Calculated properties

Task: estimate the PBE result for monoclinic ordered In0.25Ga0.75N in Pm, #6 (ε = +2% along [010], all other strain components zero).
Answer: average nearest-neighbor distance ⟨dNN⟩ 1.995 Å, shortest bond length from Ga to its first coordination sphere 1.934 Å and maximum distance from Ga to its first-shell neighbors 2.036 Å

Q: What does r2SCAN give for monoclinic MgCdZn4O6 in P2/m, #10 (+1.6% (001) biaxial strain, out-of-plane dimension fixed)?
A: The average nearest-neighbor distance ⟨dNN⟩ is 2.157 Å, the shortest bond length from Mg to its first coordination sphere is 2.179 Å and the maximum distance from Mg to its first-shell neighbors is 2.191 Å.

Task: estimate the PBEsol result for TiO2 in Pa-3 (on the lattice of SnO2).
Answer: average nearest-neighbor distance ⟨dNN⟩ 2.089 Å and mean distance between the titanium site and the 6 closest atoms 2.089 Å

Task: estimate the PBE result for orthorhombic NiAg3 in Pnnm, #58 (in the PdAg3 lattice).
Answer: average nearest-neighbor distance ⟨dNN⟩ 2.792 Å and mean distance between the nickel site and the 12 closest atoms 2.878 Å

Q: What does PBEsol give for triclinic Li4TeO5 in P-1, #2 (-4.5% (010) biaxial strain, out-of-plane dimension fixed)?
A: The average nearest-neighbor distance ⟨dNN⟩ is 1.924 Å, the shortest bond length from Li to its first coordination sphere is 1.925 Å and the maximum distance from Li to its first-shell neighbors is 2.449 Å.

Task: estimate the PBEsol result for rhombohedral Ru3Co3Ni in R3m, #160 (ε = +3% along [0001], all other strain components zero).
Answer: average nearest-neighbor distance ⟨dNN⟩ 2.532 Å, shortest bond length from Co to its first coordination sphere 2.471 Å and maximum distance from Co to its first-shell neighbors 2.633 Å

Task: estimate the PBE result for marcasite-type FeSe2 in Pnnm (+3% uniaxial strain along [001], other dimensions held) (remark: doubtful).
Answer: average nearest-neighbor distance ⟨dNN⟩ 2.378 Å, shortest bond length from Fe to its first coordination sphere 2.378 Å and maximum distance from Fe to its first-shell neighbors 2.417 Å

Task: estimate the PBEsol result for Be2RuPt in P4/mmm (+3.6% shear strain between [100] and [001]).
Answer: average nearest-neighbor distance ⟨dNN⟩ 2.371 Å, shortest bond length from Be to its first coordination sphere 2.358 Å and maximum distance from Be to its first-shell neighbors 2.910 Å

Q: What does PBEsol give for monoclinic ordered Sn0.5Ge0.25Si0.25O2 in P2/m, #10 (-3% (001) biaxial strain, out-of-plane dimension fixed)?
A: The average nearest-neighbor distance ⟨dNN⟩ is 1.847 Å, the shortest bond length from Ge to its first coordination sphere is 1.848 Å and the maximum distance from Ge to its first-shell neighbors is 1.889 Å.

Q: What does r²SCAN+D3(BJ) give for tetragonal Sn5CdO6 in P4mm, #99 (in the Sn5ZnO6 lattice)?
A: The average nearest-neighbor distance ⟨dNN⟩ is 2.203 Å and the mean distance between the cadmium site and the 4 closest atoms is 2.202 Å.

Q: What does r2SCAN give for rhombohedral Bi2RuFeO6 in R3, #146 (ε = +1.6% along [0001], all other strain components zero)?
A: The average nearest-neighbor distance ⟨dNN⟩ is 2.079 Å, the shortest bond length from Fe to its first coordination sphere is 1.976 Å and the maximum distance from Fe to its first-shell neighbors is 2.142 Å.

Task: estimate the PBE result for trigonal ordered In0.5Al0.5P in P3m1, #156 (in the GaAlP2 lattice).
Answer: average nearest-neighbor distance ⟨dNN⟩ 2.341 Å and mean distance between the indium site and the 4 closest atoms 2.447 Å

Q: What does PBE give for SnGeN2 in Ima2 (+1% biaxial strain in the (001) plane, other dimensions held)?
A: The average nearest-neighbor distance ⟨dNN⟩ is 1.981 Å, the shortest bond length from Ge to its first coordination sphere is 1.847 Å and the maximum distance from Ge to its first-shell neighbors is 1.940 Å.

Q: What does PBE give for AuGaO2 in P3m1 (on the lattice of AgGaO2)?
A: The average nearest-neighbor distance ⟨dNN⟩ is 1.966 Å and the mean distance between the gold site and the 4 closest atoms is 2.365 Å.

Q: What does PBEsol give for triclinic Mg4HfSnSi2N8 in P1, #1 (in the Mg4SnGeSi2N8 lattice)?
A: The average nearest-neighbor distance ⟨dNN⟩ is 1.847 Å and the mean distance between the hafnium site and the 4 closest atoms is 2.022 Å.

Task: estimate the PBE result for wüstite (iron(II) oxide) (+3.38% [110]/[001] shear strain).
Answer: average nearest-neighbor distance ⟨dNN⟩ 2.156 Å, shortest bond length from Fe to its first coordination sphere 2.156 Å and maximum distance from Fe to its first-shell neighbors 2.156 Å

Task: estimate the r2SCAN result for tetragonal AgGaSeTe in P4mm, #99 (in the NaGaSeTe lattice).
Answer: average nearest-neighbor distance ⟨dNN⟩ 2.841 Å and mean distance between the silver site and the 13 closest atoms 3.293 Å

Task: estimate the PBE result for monoclinic YLaSi2O7 in C2, #5 (in the YLuSi2O7 lattice).
Answer: average nearest-neighbor distance ⟨dNN⟩ 1.737 Å and mean distance between the lanthanum site and the 6 closest atoms 2.377 Å

Q: What does LDA give for cubic SnSe2 (tin diselenide) in Fd-3m, #227 (in the SnS2 lattice)?
A: The average nearest-neighbor distance ⟨dNN⟩ is 2.655 Å and the mean distance between the selenium site and the 3 closest atoms is 2.655 Å.

Task: estimate the PBEsol result for an atomically thin sheet of Ta2PdS6 (strained +1% along both in-plane axes).
Answer: average nearest-neighbor distance ⟨dNN⟩ 2.397 Å, out-of-plane distance between the outermost atoms 3.611 Å, shortest bond length from S to its first coordination sphere 2.330 Å and maximum distance from S to its first-shell neighbors 2.594 Å

Task: estimate the PBEsol result for monoclinic Li2NiHfS4 in P2/m, #10 (in the Li2NiTiS4 lattice).
Answer: average nearest-neighbor distance ⟨dNN⟩ 2.356 Å and mean distance between the hafnium site and the 6 closest atoms 2.495 Å

Task: estimate the PBE result for orthorhombic V2O5 (vanadium pentoxide) in Pbam, #55 (in the Ta2O5 lattice) (remark: doubtful: a control may not isolate what it is meant to, or may not be quite as described).
Answer: average nearest-neighbor distance ⟨dNN⟩ 1.729 Å and mean distance between the vanadium site and the 5 closest atoms 1.883 Å

Q: What does PBE give for Ti4Co3Ni5Sn4 in P-43m (on the lattice of V4Co3Ni5Sn4)?
A: The average nearest-neighbor distance ⟨dNN⟩ is 2.593 Å and the mean distance between the titanium site and the 14 closest atoms is 2.781 Å.

Task: estimate the PBEsol result for monoclinic ordered Hf0.625Ti0.375N in C2/m, #12 (+1.8% [010]/[001] shear strain).
Answer: average nearest-neighbor distance ⟨dNN⟩ 2.173 Å, shortest bond length from Ti to its first coordination sphere 2.159 Å and maximum distance from Ti to its first-shell neighbors 2.197 Å

Q: What does PBEsol give for monoclinic Ag2In2GeS6 in Cc, #9 (+2.25% [010]/[001] shear strain)?
A: The average nearest-neighbor distance ⟨dNN⟩ is 2.367 Å, the shortest bond length from Ge to its first coordination sphere is 2.202 Å and the maximum distance from Ge to its first-shell neighbors is 2.223 Å.

Task: estimate the PBEsol result for orthorhombic Cd2SnS2Te in Imm2, #44 (in the Pb2SnS2Te lattice).
Answer: average nearest-neighbor distance ⟨dNN⟩ 2.750 Å and mean distance between the cadmium site and the 6 closest atoms 3.041 Å

Q: What does PBEsol give for Pb2FeNbO6 in P4/mmm (+1.5% shear strain between [001] and [100])?
A: The average nearest-neighbor distance ⟨dNN⟩ is 2.103 Å, the shortest bond length from Fe to its first coordination sphere is 1.977 Å and the maximum distance from Fe to its first-shell neighbors is 1.980 Å.

Task: estimate the PBEsol result for an atomically thin sheet of GeBiSbS4 (strained +0.5% along both in-plane axes).
Answer: average nearest-neighbor distance ⟨dNN⟩ 2.687 Å, out-of-plane distance between the outermost atoms 9.585 Å, shortest bond length from S to its first coordination sphere 2.653 Å and maximum distance from S to its first-shell neighbors 2.953 Å

Task: estimate the PBEsol result for monoclinic ordered Hf0.75Zr0.25N in C2/m, #12 (ε = +2% along [001], all other strain components zero).
Answer: average nearest-neighbor distance ⟨dNN⟩ 2.249 Å, shortest bond length from Hf to its first coordination sphere 2.232 Å and maximum distance from Hf to its first-shell neighbors 2.274 Å

Q: What does PBEsol give for monoclinic TiSiN2O in Cc, #9 (+2.4% (001) biaxial strain, out-of-plane dimension fixed)?
A: The average nearest-neighbor distance ⟨dNN⟩ is 1.731 Å, the shortest bond length from Si to its first coordination sphere is 1.654 Å and the maximum distance from Si to its first-shell neighbors is 1.765 Å.

Q: What does PBEsol give for monoclinic ordered Li2Mg0.5Cd0.5O2 in C2/m, #12 (in the Li4MgGeO4 lattice)?
A: The average nearest-neighbor distance ⟨dNN⟩ is 1.901 Å and the mean distance between the cadmium site and the 4 closest atoms is 2.142 Å.

Task: estimate the r²SCAN+D3(BJ) result for trigonal ordered In0.125Ga0.875Se0.875S0.125 in P3m1, #156 (+0.75% [1-100]/[0001] shear strain).
Answer: average nearest-neighbor distance ⟨dNN⟩ 2.457 Å, shortest bond length from S to its first coordination sphere 2.385 Å and maximum distance from S to its first-shell neighbors 2.385 Å